Computed values

We ran DFT-HSE06 on a manganese substitutional on gallium (MnGa) in Ga2S2Te (I41md) (1 in 12) and found that its calculated widest gap near the Fermi level is 2.182 eV, its calculated gap between filled and empty levels is 0.457 eV, its net spin moment of the cell is 4 μB and its largest spin moment on one atom is 4.339 μB. We ran vdW-DF-cx on the half-Heusler BiAuCa (110) surface (19.4 Å film) and found that its density of states within about 0.2 eV of the Fermi level is 0.175 states/eV per atom. We ran DFT (LDA) on a 2D sheet of Sn2Te3 (R-3m) (3 layers) (remark: doubtful) and found that its density of states within about 0.2 eV of the Fermi level is 0.528 states/eV per atom. We ran DFT-r2SCAN on a nickel substitutional on iron (NiFe) in CuAl2-type iron digermanide (1 in 8) and found that its density of states within about 0.4 eV of the Fermi level is 0.422 states/eV per atom, its spin polarisation near the Fermi level is -10.33 %, its net spin moment of the cell is 9.952 μB and its largest spin moment on one atom is 2.063 μB. When a hafnium substitutional on yttrium (HfY) (5-fold site) in Co2Y5Si (Fmmm) (1 in 20) is calculated with DFT-HSE06, the density of states within about 0.4 eV of the Fermi level is 0.638 states/eV per atom. We ran DFT-PBEsol on the IrAsTe (010) surface (P21/c) (12.3 Å film) and found that its surface energy is 1.4 J/m². When the Ga2CoZr (001) surface (Cmcm) (9.5 Å film) is calculated with GAM, the work function is 4.0 eV. When the (010) surface of TlGaO2 (Ima2) (8.0 Å film) is calculated with DFT (LDA) (remark: doubtful: it includes the strain energy of another functional's geometry), the surface energy is 0.9 J/m².